Simulation summary

We ran r2SCAN+rVV10 on Hg1 Pd1 Pr4 (space group F$\bar{4}$3m, cubic) and found that its formation enthalpy is -0.48 eV atom⁻¹. We ran HSE06 with spin-orbit coupling on Be1 Cu2 Si1 Te4 (space group I$\bar{4}$2m, tetragonal) and found that its E$_g$,dir − E$_g$ (HSE06+SOC) is 0.23 eV and its SOC-induced band gap narrowing (HSE06) is 0.22 eV.